Calculated properties

r2SCAN run on Ca3MgNi6B2 (calcium magnesium nickel boride) (R-3m) finished: net magnetization = 0.00 Bohr magnetons per atom
r2SCAN+U run on OsMoCl8 (osmium molybdenum chloride) (P2) finished: net magnetization = 0.00 Bohr magnetons per atom